DFT results

* amorphous GaZnO_x (Ga/Zn = 1/5), O atom (bonded to 1 Ga and 3 Zn; 3.25 Å from the defect) at an O vacancy holding one H (charge +1; as H on metal; the missing O was bonded to 4 Zn; nearest metals Zn at 1.8 Å, Zn at 1.9 Å, Zn at 2.6 Å, Zn at 2.7 Å and Zn at 3.1 Å): DFT (r2SCAN) (remark: not checked against measurements; a learned potential made the glass; without the cell's charged background, about 0.2 eV higher per unit of positive charge; with the core hole its sign may differ) initial-state O 1s binding-energy shift (relative to its element's mean in the defect-free film) 0.63 eV, initial-state O 1s binding-energy shift (relative to the same atom without the defect) -0.01 eV
* SiH3Cl coadsorbed with a pre-existing acetylacetonate adlayer (1.9 acac per nm²) on a Ni/Si-terminated NiSi(111) slab, 1.54 nm² cell, acac: acetylacetonate: RPBE//rev-vdW-DF2 (remark: the same calculation in rev-vdW-DF2 missed its lab check on clean surfaces; the clean surface's cell may differ in width) change in adsorption energy from the clean surface (positive if weaker) 0.05 eV
* HfO2:(La,P) in the polar Pca2₁ phase, on 3.12% and 3.12% of cation sites respectively, at zero stress, one Hf30LaPO64 SQS realization, spatially uniform switching, roles of polar and spacer layers exchanged: r2SCAN+rVV10 (remark: not checked against measurements) energy of the reversed state relative to the start, with the dopants left in place 8.5 meV per formula unit, spontaneous polarization (half the charge switched along c) 46.5 μC/cm²
* monoclinic HfO2, interstitial tungsten, μ_tot(q = +4) = 0 μB, μ_tot(q = +3) = 1 μB: HISS (remark: the spin is unsure; an unsure charge correction; this method missed its lab check) transition level above valence band (+4/+3) 2.89 eV, transition level below conduction band (+4/+3) 3.68 eV
* HfCp(NMe2)3 adsorbed on bare In0.5Ga0.5As(110), associative (non-dissociative) adsorption at 0.51 nm⁻²: r2SCAN+rVV10 (remark: this method missed its lab check; the alloy is an ordered stand-in) adsorption energy (negative if bound) -1.44 eV
* amorphous In2O3, H atom (neighbours In at 1.92 Å (which has 5 O), In at 2.11 Å (5 O); nearest O at 2.65 and 2.67 Å) at an O vacancy holding one H (charge 0; as H on metal; the missing O was bonded to 4 In; nearest metals In at 2.4 Å, In at 2.5 Å, In at 2.5 Å, In at 2.5 Å and In at 2.6 Å): DFT (r2SCAN) (remark: not checked against measurements; a learned potential made the glass; it may ionize in a larger cell; this form is never the stable one in HSE06) isotropic ¹H hyperfine coupling 89 MHz, principal ¹H hyperfine value (smallest in size) 86.7 MHz, principal ¹H hyperfine value (middle in size) 87.2 MHz, principal ¹H hyperfine value (largest in size) 93.2 MHz
* acid ionization [Au(C5H7O2)(H2O)](aq) ⇌ H⁺(aq) + [Au(C5H7O2)(OH)]⁻(aq), ligand, in any protonation state: acetylacetonate: LC-ωPBE-D3(BJ)/SMD//B3LYP-D4 with no outer waters and a literature proton hydration energy (remark: the same calculation in ωB97M-V/SMD missed its lab check; the method's mean absolute error on like measurements is 4.1 log units) pKa at 25 °C 9.2
* the reaction Ni(acac)2* → Ni(acac)* + acac* on Al-terminated NiAl(100), acac: acetylacetonate: harmonic transition-state theory on rev-vdW-DF2 (remark: this method missed its lab check on barriers) log10 of the forward rate constant in s⁻¹ (200 °C) 9.2, log10 of the forward rate constant in s⁻¹ (300 °C) 9.9, log10 of the forward rate constant in s⁻¹ (400 °C) 10.3, log10 of the backward rate constant in s⁻¹ (300 °C, per site at unit coverages) 2.9, log10 of the reaction probability per collision from the gas (300 °C) 0.0
* clean rhodium (111) surface, ordered monolayer of the phosphonic acid C10H6F17O3P (R-PO(OH)2 → RPO3* + H2, R = 1H,1H,2H,2H-perfluorodecyl), surface density 3.22 molecules per nm², 2 in each cell: BEEF-vdW on rev-vdW-DF2 geometries (remark: not checked against measurements) reaction energy per molecule (from the uncoated surface and the gas, negative if favourable) -1.28 eV, work function of the uncoated surface 5.36 eV
* the reaction HCHO* → HCO* + H* on Ir(111) precovered with 2.5 Me-amd per nm², 1.61 nm² cell, Me-amd: N,N'-dimethylacetamidinate: harmonic transition-state theory on rev-vdW-DF2 (remark: this method missed its lab check on clean surfaces' barriers; any barrier to entering the layer is left out) log10 of the reaction probability per collision from the gas (300 °C, if the layer doesn't block it) 0.0
* underdense amorphous InGaZnO4 of density 4.75 g/cm³, In atom (neighbours O at 2.10, 2.11, 2.28, 2.29 and 2.32 Å; H at 1.90 Å; nearest metal In at 3.00 Å; 1.9 Å from the defect) at an O vacancy holding one H (charge 0; as H on metal; the missing O was bonded to 2 In and 1 Zn; nearest metals In at 1.6 Å, Zn at 2.4 Å, In at 2.4 Å, Ga at 3.0 Å and In at 3.7 Å): DFT (r2SCAN) (remark: not checked against measurements; a learned potential made the glass; it may ionize in a larger cell; this method's Ga and In couplings were 30 to 70% too small in two measured radicals; the isotropic part lacks core polarization; this form is never the stable one in HSE06) isotropic ¹¹⁵In hyperfine coupling 727 MHz, principal ¹¹⁵In hyperfine value (smallest in size) 701 MHz, principal ¹¹⁵In hyperfine value (middle in size) 704 MHz, principal ¹¹⁵In hyperfine value (largest in size) 775 MHz
* rhombohedral InSe, interstitial argon: hybrid DFT (HSE06) (remark: a lower state may be missing; a further charge may be stable; this method missed its lab check) only stable charge 0.00 e